Simulation summary

Compound & Symmetry & Theory & Remark & Highest optical phonon frequency at Γ [cm^-1] \\
\hline
tetragonal Pd2Pt2Al & #139 & PET-OMat-S (machine-learned potential) & without LO-TO splitting & 329 \\